At the ωB97M-V//ωB97X-D3(BJ) level, the gas-phase dissociation VH(OEt)3⁺ (rearranged) → V(OEt)3 + H⁺ (remark: not checked against measurements) shows a dissociation energy (T = 0 K) of 9.50 eV.

At the ωB97M-V//ωB97X-D3(BJ) level, the gas-phase dissociation PMe2(SMe)⁺ → PMe2 + SMe⁺ (rearranged) (remark: not checked against measurements) shows a dissociation energy (T = 0 K) of 2.99 eV.